AlGeS3 in P-31m by Hartree-Fock -> calculated VBM–CBM gap 8.69 eV